crystal; space group; system; functional; remark; result
ordered W0.25Mo0.75N; No. 164; -; PBE; -; "electronic density of states near the Fermi level (within about 0.2 eV) 0.377 states/eV per atom; arithmetic mean of the Voigt and Reuss shear moduli 212.6 GPa; VRH Young's modulus 532.5 GPa; C11 611.8 GPa; C12 213.4 GPa; C13 208.3 GPa"
O2 V1; -; isolated sheet; PBE; -; "electronic density of states near the Fermi level (within about 0.2 eV) 0.494 states/eV per atom; spin polarization near the Fermi level 99.54 %; maximum atom-resolved spin moment 0.846 μB"
Ir2 Ni1 Pt1 Si4; No. 6; -0.8% biaxial strain in the (100) plane; BLYP; -; electronic density of states near the Fermi level (within about 0.2 eV) 0.237 states/eV per atom
C3 Ge1 Si4; No. 215; -; LDA; doubtful; electronic density of states near the Fermi level (within about 0.2 eV) 0.110 states/eV per atom
As1 Lu1 Se2 Te2; No. 187; -; RPBE; -; electronic density of states near the Fermi level (within about 0.2 eV) 0.736 states/eV per atom
Re2Se3Te; P3m1; -; rev-vdW-DF2; -; electronic density of states near the Fermi level (within about 0.2 eV) 0.907 states/eV per atom
Bi1 Sb1; No. 216; -; RPBE; -; "electronic density of states near the Fermi level (within about 0.2 eV) 0.498 states/eV per atom; average vF 5.843 10⁵ m/s"
Ta1 Te2; -; isolated sheet; PBE; doubtful; electronic density of states near the Fermi level (within about 0.2 eV) 0.693 states/eV per atom
Re1 S1 Te1; No. 160; -; PBE+D3(BJ); -; "electronic density of states near the Fermi level (within about 0.2 eV) 0.751 states/eV per atom; average vF 3.188 10⁵ m/s"
As1 Rb1 Se2 Sr3; No. 123; -3% biaxial strain in the (001) plane; PBEsol; -; "electronic density of states near the Fermi level (within about 0.2 eV) 0.239 states/eV per atom; strain energy 18.14 meV/atom; average in-plane stress (σxx + σyy)/2 (tensile > 0) -2.735 GPa"
Co1 Ni2 Ru1 Si4; No. 6; at 6 GPa; LDA; -; "electronic density of states near the Fermi level (within about 0.2 eV) 0.474 states/eV per atom; maximum atom-resolved spin moment 0.000 μB"
ordered Sn0.125Ge0.625Si0.25; No. 8; -; PBEsol; -; electronic density of states near the Fermi level (within about 0.2 eV) 0.021 states/eV per atom
LuAg2; I4/mmm; -; WC; -; "electronic density of states near the Fermi level (within about 0.2 eV) 0.374 states/eV per atom; average vF 6.415 10⁵ m/s"
ordered Sn0.4Si0.1Ge0.5; No. 44; +3% uniaxial strain along [010]; r²SCAN; -; "electronic density of states near the Fermi level (within about 0.2 eV) 0.071 states/eV per atom; strain energy 6.707 meV/atom; uniaxial stress (tension positive) 2.570 GPa"
rock-salt HfC; Fm-3m; -; PBEsol; -; electronic density of states near the Fermi level (within about 0.2 eV) 0.143 states/eV per atom
ZrSnSe2Te2; -; sheet, -1.5% biaxial strain in its plane; PBEsol; -; "electronic density of states near the Fermi level (within about 0.2 eV) 0.257 states/eV per atom; strain energy 4.332 meV/atom; average in-plane stress σ2D (+ tensile, − compressive) -1.035 N/m"
Mo1 N2 Ti1; No. 187; -2% biaxial strain in the (10-10) plane; PBEsol; -; "electronic density of states near the Fermi level (within about 0.2 eV) 0.370 states/eV per atom; average vF 2.227 10⁵ m/s; strain energy 19.43 meV/atom; average in-plane stress (σxx + σyy)/2 (tensile > 0) -15.82 GPa"
Ru2 Ta1 W1; No. 47; -; r²SCAN; -; "electronic density of states near the Fermi level (within about 0.2 eV) 1.044 states/eV per atom; average vF 4.358 10⁵ m/s"
PdCdSi; Fmmm; at 3 GPa; PBEsol; -; electronic density of states near the Fermi level (within about 0.2 eV) 0.326 states/eV per atom
Pt1 Se6 Sn1 V1; No. 156; +1.5% uniaxial strain along [11-20], other dimensions held; rev-vdW-DF2; -; "electronic density of states near the Fermi level (within about 0.2 eV) 0.380 states/eV per atom; spin polarization near the Fermi level 70.82 %; maximum atom-resolved spin moment 1.446 μB; strain energy 1.628 meV/atom; uniaxial stress (tension positive) 1.565 GPa"
Pt3PdGeSi3; Pm; +2% uniaxial strain along [100]; LAK; -; electronic density of states near the Fermi level (within about 0.2 eV) 0.224 states/eV per atom
AlB2-type TaB2; -; +3.38% shear strain between [11-20] and [1-100]; PW91; -; "electronic density of states near the Fermi level (within about 0.2 eV) 0.344 states/eV per atom; average vF 8.491 10⁵ m/s; strain energy 7.386 meV/atom; shearing stress (τ) 7.410 GPa"
Re1 S1 Se1; No. 160; -; WC; -; "electronic density of states near the Fermi level (within about 0.2 eV) 0.679 states/eV per atom; average vF 3.587 10⁵ m/s"
Ag1 Cu2 Sn1; No. 225; +1.5% biaxial strain in the (001) plane; WC; -; "electronic density of states near the Fermi level (within about 0.2 eV) 0.215 states/eV per atom; average vF 12.29 10⁵ m/s; strain energy 0.933 meV/atom; average in-plane stress (σxx + σyy)/2 (tensile > 0) 0.581 GPa"
Sb2B3N5; R3m; -; r²SCAN; -; electronic density of states near the Fermi level (within about 0.2 eV) 0.267 states/eV per atom
C1 N3 Nb2 Ti2; No. 47; -; PBEsol; doubtful: the k-mesh, or the interpolation on it, may be too coarse; electronic density of states near the Fermi level (within about 0.2 eV) 0.397 states/eV per atom
NiAs-type NbS; -; -; LDA; -; "electronic density of states near the Fermi level (within about 0.2 eV) 0.635 states/eV per atom; average vF 5.298 10⁵ m/s"
C1 N4 Ta2 W3; No. 38; +0.5% uniaxial strain along [001]; revPBE; -; electronic density of states near the Fermi level (within about 0.2 eV) 0.328 states/eV per atom
Pt2Pd2GeSi3; Pm; at 20 GPa; SCAN; -; electronic density of states near the Fermi level (within about 0.2 eV) 0.217 states/eV per atom
TiNbN2; P4/mmm; -; PBE; -; "electronic density of states near the Fermi level (within about 0.2 eV) 0.466 states/eV per atom; average vF 7.849 10⁵ m/s"
Cu1 Hg3 S4; No. 25; -; PBE; -; electronic density of states near the Fermi level (within about 0.2 eV) 0.401 states/eV per atom
ZrCuSn2; P4/nmm; -; r²SCAN; -; electronic density of states near the Fermi level (within about 0.2 eV) 0.459 states/eV per atom